PBE+D3(BJ) run on AgSbCl4 [C2/m], +1% biaxial strain in the (100) plane finished: calculated band gap = 1.59 eV
EAM (force field) run on Al5CuMoW [P4/mmm, No. 123], -1.5% isotropic strain within the (110) plane finished: volume = 15.8 Å³ per atom
r²SCAN run on FeSi-type PtAl finished: volume = 14.5 Å³ per atom
LDA run on CuAg [P4/mmm, No. 123], +3% strain along [001], no Poisson relaxation (remark: doubtful: the k-mesh, or the interpolation on it, may be too coarse) finished: energy relative to the unstrained cell = 6.358 meV/atom, uniaxial stress, positive in tension = 5.070 GPa
PBE+D3(BJ) run on VBiS4 [P-6m2, No. 187] finished: magnetic moment = 0.13 μB per atom
rigid-ion Morse (force field) run on MnGeO3 [R3c, No. 161] (remark: not the ground state; doubtful) finished: lowest optical phonon at the zone centre (negative if imaginary) = 10.00 cm⁻¹
LDA run on In6Se [R-3m, No. 166] (remark: doubtful: it includes the strain energy of another functional's geometry) finished: formation energy = 0.06 eV per atom
GGA-PBE run on AlInSc6N8 [Pmmm, No. 47], [100] axis strained uniaxially by -1.5% finished: electron effective mass = 0.25 electron masses
PBE+U run on Zn4Eu2TmGe4 [Immm, No. 71] finished: volume = 20.5 Å³ per atom
vdW-DF-C09 run on CuInRb2Cl6 [Fm-3m, No. 225], -1.2% isotropic strain within the (001) plane finished: density of states within about 0.2 eV of the Fermi level = 0.095 states/eV per atom
r²SCAN run on D022 Al3Ta finished: bulk modulus = 144 GPa
PBE+D3(BJ) run on WSnN2Se2 [P4mm, No. 99] finished: calculated band gap = 0.00 eV
r²SCAN run on zincblende AlSb finished: density = 4.179 g/cm³, mean distance to the nearest neighbour = 2.678 Å, lattice constant a = 6.184 Å, mean distance from the Al site to its 4 nearest neighbours = 2.678 Å; vs expt.: density 4.26 g/cm³ (cubic, 298 K), a = 6.136 Å (sphalerite, 298 K)
revPBE+D3(BJ) run on Bi5SbSeTe8, nanosheet, under an in-plane biaxial strain of +1% finished: hole mass (harmonic mean over directions) = 0.682 m_e
GGA-PBEsol run on Al2Ga2GeO8 [Cm, No. 8], [001] axis strained uniaxially by -2% finished: volume = 10.4 Å³ per atom
r²SCAN run on spinel Cr2HgS4 finished: largest spin moment on one atom = 3.033 μB; vs expt.: ordered moment 2.71 μB (for Cr, 4.2 K)